Simulation summary

* nonpolar o-phase (Pbcn) HfO2 (011) film with 8 layers of metal ions and vacuum on both sides, indices based on a 4.9 × 5.7 × 5.2 Å unit cell, bare surfaces: HSE06 on r²SCAN+rVV10 geometries (remark: this method missed its lab check; the k-mesh can miss a band edge) mean bulk-based ionization potential (IP) of the top and bottom surfaces 8.77 eV
* Si in Fd-3m, Ga on Si's site at the coherent twin boundary on (111), charge 0, with its carrier, as in a heavily doped crystal, relative to its site in the bulk: HSE06 on r²SCAN geometries (VASP) (remark: not checked against measurements; the cell has little or no gap) segregation energy in a hexagonally stacked layer 1.2 Å from the fault centre -0.069 eV, site energy ΔE in a cubic (ABC) stacking environment, 2.0 Å from the central plane of the planar defect -0.047 eV
* cleavage of hydrogen from surface-bound N(CH3)2, with CH3NCH2 and H both staying adsorbed, on TaSi2(10-12) terminated by silicon: optB88-vdW//rev-vdW-DF2 (remark: not checked against measurements) energy of reaction with all species adsorbed separately 0.22 eV
* LuNiGa4 in Cmcm, r2SCAN structure, axes a < c < b: PBEsol + Boltzmann transport with a constant mean free path (remark: not checked against measurements) three-axis average of the transverse orbital MR at a field-mean free path product of 100 T nm 2.8 %, three-axis average of the transverse orbital MR at a field-mean free path product of 1000 T nm 57 %, orbital LMR at B × MFP = 100 T nm (mean of three axes) 1.7 %, orbital LMR at B × MFP = 1000 T nm (mean of three axes) 26 %